How well do first-principles methods describe turquoise (CuAl6(PO4)4(OH)8·4H2O)?

Density: calculated: r2SCAN+U 2.95 g/cm³; r²SCAN 2.95 g/cm³ | experiment: 2.927 g/cm³ (turquois, 298 K, X-ray diffraction); 2.84 g/cm³ (turquoise, single crystal)